Compound; Space group; System; Method; Remark; Result
amorphous phase of InGaZnO4 (3 K/ps quench); -; "Zn atom (bonded to 4 O; to 5 O without the defect; 3.96 Å from the defect) at an O vacancy holding one H (charge +1; as H on metal; the missing O was bonded to 1 In and 2 Ga; nearest metals Ga at 1.5 Å, Ga at 2.0 Å, In at 2.5 Å, In at 3.2 Å and Ga at 3.6 Å)"; LAK on r²SCAN geometries; "such values missed their lab check; a learned potential made the glass; includes a lasting rearrangement of the glass"; ⁶⁷Zn quadrupolar coupling constant C_Q -26.0 MHz
water attack facilitated by NH3(aq) on the SiN_x model cluster Si(NHSiH3)2F-NHSiH3 with rupture of the Si–N bond; -; 3 further explicit waters, etchant at 1 mol/L, associative path; LC-ωPBE-D3(BJ)/SMD//B3LYP-D4; "this method missed its lab check; the change with temperature is unreliable; a lower path may exist; ωB97M-V's Si-N barriers are far below those from measured etch rates"; decadic logarithm of the Eyring–Polanyi rate per bond in s⁻¹ at 80 °C with etchant at 1 mol dm⁻³ 3.6
one bromine atom replacing a host atom 4.0 Å beneath the (111) face of ferromagnetic nickel; -; -; rev-vdW-DF2; -; "height of Br relative to the top atomic plane of the clean surface -3.96 angstrom; Br displacement from the ideal lattice site 0.05 angstrom; r(Br–nearest Ni) 2.52 angstrom; Bader effective charge of Br -0.26 e; change in the slab's magnetic moment -1.5 μB; Δr_max (host atoms) 0.16 angstrom"
bulk Ru; P63/mmc; etch reaction Ru(s) + 3 HCOOH(g) → Ru(HCOO)3(g) + 1.5 H2(g); RPBE//r²SCAN+rVV10; only r2SCAN+rVV10 has a lab check's verdict; ΔE_rxn per atom removed (overall reaction) 2.66 eV
Σ89 (994)[1-10] symmetric tilt grain boundary in bcc W; -; -; RPBE; the same calculation in r2SCAN missed its lab check; grain boundary energy 2.674 J m-2
organosilicate glass (SiCOH) with CH3/Si = 2/3 (Si27C18O45H54 model); -; reaction Si-O + CH3OH → Si-OCH3 + H-O of one molecule with one Si-O bond, at one 1.62 Å bond picked as typical, with the attacked Si bonded to 3 O and 1 C, and the leaving O to 2 Si at an angle of 150° to the bond; rev-vdW-DF2 on r²SCAN+rVV10 geometries; "barely checked against measurements; the glass is a bond-switching model; probably about 0.2 eV too low, to judge by coupled cluster on molecules"; "TS energy (relative to the isolated molecule and bare glass) 1.28 eV; transition-state energy above the molecule's lowest state beside the bond 1.63 eV"
zinc-blende SiGe; -; germanium vacancy defect paired with an interstitial fluorine atom, an ordered alloy, in its lowest form at each charge; HSE06; not checked against measurements; "defect relaxation volume in charge state -2 at E_F = E_VBM -2.9 Å^3; defect relaxation volume in charge state -2 at E_F = E_CBM 2.7 Å^3; biaxial strain coefficient of the defect formation energy ((001) plane, tensile positive), lowest value over all orientations, charge state -2, Fermi energy at the valence-band edge 11 meV/%; largest (most positive) strain derivative of the formation energy among defect orientations, (001) biaxial tension, charge state -2, Fermi level at the valence band maximum 24 meV/%; dE_f/dε for uniaxial stress ∥ [110] (ε > 0 in tension, q = -2, E_F = E_VBM, min. over orientations) -34 meV/%; maximum strain derivative of the defect formation energy over orientations, uniaxial tension along [110], charge state -2, Fermi level at the VBM 57 meV/%"
amorphous WO3 with 4.1 OH per nm² (a model of tungsten's native oxide) versus methylated amorphous SiO2 (a model of SiOCH), with 2.8 Si-CH3 and 1.4 OH per nm²; -; "initial uptake of bis(ethylcyclopentadienyl)ruthenium after the inhibitor bis(dimethylamino)dimethylsilane (100 Pa; a layer with a one-molecule gap in each cell wherever it stays, which leaves SiOCH with none), precursor at 10 Pa"; transition-state theory on HSE06-D3(BJ)//r²SCAN+rVV10 (no better than guessing on published processes); "r2SCAN+rVV10 missed its lab check on sticking probabilities; first steps on ideal surfaces, not a film's selectivity; one patch of a glass that a learned potential made; the slab may have a lower form; this approach missed its lab check on selectivity; uptake on SiOCH may be too high; uptake on oxidised W is rough"; "lg of the uptake rate on surface-oxidised W relative to that on SiOCH, at 250 °C 3.7; lg of the uptake rate on surface-oxidised W relative to that on SiOCH, at 350 °C 2.3"
gas-phase dissociative ionization e⁻ + ZnCl2(py) → ZnCl(py)⁺ + Cl + 2 e⁻; -; py: pyridine; B2GP-PLYP-D3(BJ)//ωB97X-D3(BJ); not checked against measurements; minimum energy thermochemically required for the reaction at 0 K 10.26 eV
amorphous In-Ga-Zn oxide (In:Ga:Zn = 1:3:2); -; "O atom (bonded to 2 Ga and 1 Zn; 2.97 Å from the defect) at an O vacancy (charge 0; the missing O was bonded to 3 Ga; nearest metals Ga at 1.4 Å, Ga at 1.7 Å, Ga at 2.1 Å, Ga at 3.5 Å and Ga at 3.5 Å)"; r2SCAN; "not checked against measurements; a learned potential made the glass; with the core hole its sign may differ"; "initial-state chemical shift of the O 1s binding energy from its mean in the defect-free film -0.28 eV; ΔE_B(O 1s, initial state) with respect to the same site in the defect-free cell -0.28 eV"
Ru single atom + V_Se(top) + V_Se(bottom), same column, in free-standing 1H-WSe2 monolayer; -; -; HSE06+rVV10 on r²SCAN+rVV10 geometries; the same calculation in r2SCAN+rVV10 missed its lab check; "E_sheet + E_free atom − E_sheet+atom at the most stable site 4.48 eV; energy at the top of the pass-through barrier, relative to the atom far from the sheet -2.45 eV; relative energy of the deepest site (zero: adatom on pristine sheet) -2.53 eV; E_TS for penetration vs. adatom on the pristine sheet -0.50 eV"
gaseous HfF4(PH3); -; name: tetrafluoro(phosphine)hafnium; ωB97M-V//ωB97X-D3(BJ); not checked against measurements; "vertical ionization energy 11.70 eV; IP_ad (cation is a complex of weakly interacting fragments) 9.79 eV; adiabatic electron affinity EA_ad 0.15 eV; first VDE of the corresponding monoanion 1.25 eV"
rutile TiO2 with 1 Al for Ti and 1 interstitial H in 8 formula units; -; lowest arrangement found, stress-free, space group P1, the ideal rutile cell's axes a ≤ b, single domain at 0 K and fixed strain; LDA; "the same calculation in r2SCAN+rVV10 missed its lab check; undoped rutile TiO2 comes out much too soft"; "lowest principal static dielectric constant 73.1; intermediate principal static relative permittivity 122; max. principal static k-value 162"
single Re adatom on freestanding graphene with a four-atom hole (one C and its three neighbours) passivated by one H per rim atom (6 rim atoms); -; where it lands; r²SCAN+rVV10; this method missed its lab check; atom–sheet distance, measured from the sheet's mid-plane 1.32 angstrom
an isolated pair of neutral S and Xe atoms; -; lowest electronic state found; scalar-relativistic r²SCAN; -; "energy gap between the two lowest electronic configurations found at 2.6 Å 0.14 eV; energy gap between the two lowest electronic configurations found at 2.8 Å 0.73 eV; energy gap between the two lowest electronic configurations found at 3 Å 0.58 eV; energy gap between the two lowest electronic configurations found at 3.25 Å 0.31 eV"
ZrO2; P42/nmc; Ce on Zr's site; DD-RSH-CAM; "less sure for a partly filled d or f shell; the carriers may be the host's own; a charge may not be stable; not checked against measurements"; "E(2+/0) - E_VBM 1.92 eV; E_CBM - E(2+/0) 4.74 eV"
gaseous SiMe3(dmae)⁺; -; doublet, cation of: (2-dimethylaminoethoxy)trimethylsilane; ωB97X-D3(BJ); -; "centre-to-ligand Si–C distance 1.853 angstrom; interatomic distance d(Si-O) 1.703 angstrom; interatomic distance d(Si-N) 4.454 angstrom; min ∠C-Si-C 111 deg; maximum C–Si–C valence angle 113 deg; smallest C–Si–N valence angle 101 deg"
SiBr3N(CH3)2* on the Si-terminated hexagonal MoSi2(10-11) surface; -; -; rev-vdW-DF2; this method missed its lab check on binding energies; "adsorption Gibbs free energy ΔG_ads(T, p) at T = 200 °C and p = 10 Pa, harmonic approximation 0.69 eV; adsorption Gibbs free energy ΔG_ads(T, p) at T = 300 °C and p = 10 Pa, harmonic approximation 0.97 eV; adsorption Gibbs free energy ΔG_ads(T, p) at T = 400 °C and p = 10 Pa, harmonic approximation 1.25 eV"
amorphous In-Zn oxide (In:Zn = 1:3); -; "O atom (neighbours Zn at 1.84 Å (which has 3 O), Zn at 1.92 Å (4 O), Zn at 2.01 Å (4 O), Zn at 2.12 Å (5 O); 2.83 Å from the defect) at an O vacancy (charge +2; the missing O was bonded to 2 In and 1 Zn; nearest metals In at 2.3 Å, Zn at 2.3 Å, In at 2.7 Å, Zn at 2.8 Å and Zn at 2.9 Å)"; LAK on r²SCAN geometries; "such values missed their lab check; a learned potential made the glass"; "NQCC C_Q for ¹⁷O 2.55 MHz; EFG asymmetry parameter η 0.16"
clean molybdenum (110) surface; -; "reaction GaMe3 → GaMe2* + Me* (GaMe3 = trimethylgallium) at a full inhibitor layer of (dimethylamino)trimethylsilane (bound by SiMe3(NMe2) → SiC5H14N* + ½ H2; 2.0 per nm²), 1.54 nm² cell"; optB88-vdW//r²SCAN+rVV10; "not checked against measurements; the inhibitors move aside, over an unknown barrier; the top may be a constrained point on the way into the layer"; transition-state energy referenced to the reactants at infinite separation -0.43 eV
tetragonal YIr2Si2; I4/mmm, tetragonal; -; r2SCAN; not checked against measurements; "product of bulk resistivity and electron mean free path for current along a, with constant mean free path 21.1 ×10⁻¹⁶ Ω m²; ρλ along the c axis at constant λ 12.0 ×10⁻¹⁶ Ω m²; directionally averaged resistivity–mean free path product, constant-λ approximation 16.9 ×10⁻¹⁶ Ω m²"
gas-phase dissociative ionization e⁻ + ZrF3(NMe2) → ZrF2(NMe2)⁺ + F + 2 e⁻; -; -; ωB97M-V//ωB97X-D3(BJ); not checked against measurements; minimum energy thermochemically required for the reaction at 0 K 13.33 eV
hydroxylated hexagonal La2O3(0001) surface at a coverage of 10.0 OH nm⁻²; -; "surface O atom (bonded to H and 3 La; 0.2 Å below the adsorbate-free surface's top heavy atom) beside the adsorbed product of the step O-H* + MoO2Cl2 → O-MoO2Cl* + HCl, coverage 0.83 per nm²"; r²SCAN+rVV10; "one of several forms of this termination; the surface is metastable, as it has a lower form; the product may have lower forms"; "r(O-H) 0.96 angstrom; shortest O–La bond length 2.44 angstrom; d_max(O–La) 3.09 angstrom"
Si(111) with a single hydrogen atom chemisorbed on each first-layer silicon atom; -; etch step (*Si)3Si• + HCl(g) → (*Si)3SiCl + H(g) (the dangling bond taking Cl from HCl), 1.15 nm² cell; r²SCAN+rVV10; -; "Si-Cl distance at the transition state (a bond that the reaction forms) 2.26 Å; chlorine–hydrogen separation in the transition state for the bond that breaks 1.66 angstrom; ν_imag(TS) (lower bound) 589 cm⁻¹"